Mg2SnBi (space group Cmcm) by r2SCAN+rVV10 → exfoliation energy 44.1 meV/Å², exfoliation energy 81 meV/atom, layer states at Fermi level 0.35 per eV per atom, layer work function 4.58 eV, layer thickness between outermost nuclei 11.97 Å
Sr2RhSbO6 (space group P21/c), N on O's site, site 4e at 0.32 0.01 0.26 by r2SCAN with HSE06 band edges (remark: further charges may be stable) → zero phonon line (hole capture at charge -1) 1.69 eV, relaxation energy (hole capture at charge -1) 0.39 eV, mean phonon energy (hole capture at charge -1) 54 meV, lower bound on the Huang Rhys factor (hole capture at charge -1) 7.2, classical barrier to nonradiative capture (hole capture at charge -1) 1.09 eV, emission peak if radiative (hole capture at charge -1) 1.30 eV
Lu2Ni3B6 (space group Cmmm), (010)-oriented surface, top layer Lu, then Lu and, on the other side, top layer 2 B, then Ni3B2 by r²SCAN → mean surface energy 2.81 J/m², mean tensile surface stress averaged over directions -1.9 N/m
SnGeTe2 (space group Pnma), (001)-oriented surface, top layer Sn, then Te, from the bulk band edges by r2SCAN+rVV10 → electron affinity 4.2 eV
MgCdSn2P4 (space group I-4), (001)-oriented surface, top layer a half layer of P, then MgSn, from the bulk band edges by r2SCAN+rVV10 → ionization potential 5.6 eV
wurtzite cadmium(II) telluride, (10-10)-oriented surface, top layer CdTe, then CdTe by r2SCAN+rVV10 → tensile surface stress averaged over directions 0.2 N/m
Ag2CdSiTe4 (space group I-42m), (101) surface, ending in half a plane of Cd over Te, from the bulk band edges by r2SCAN+rVV10 → ionization potential 5.1 eV
h-BN (space group P63/mmc), N on B's site next to N on B's site by PBE0 (remark: the host may rearrange around N_B–N_B(-1)) → transition level above valence band (0/-1) 5.07 eV
BaSn(PO4)2 (space group C2/m), neutral tin monovacancy, Sn-rich conditions by r²SCAN → formation energy 12.4 eV
Li3VO4·8H2O (space group P1) by r2SCAN+rVV10 → volume 9 Å³/atom
K2ThSeS2 (space group C2/m), sulfur-site nitrogen by DD-RSH-CAM → transition level above valence band (+2/+1) 1.33 eV, transition level below conduction band (+2/+1) 3.14 eV, transition level above valence band (+1/-1) 1.97 eV, transition level below conduction band (+1/-1) 2.50 eV
BaMg2Bi2 (space group I4/mmm), (001) surface, ending in half a plane of Ba over Bi, from the bulk band edges by HSE → electron affinity 1.5 eV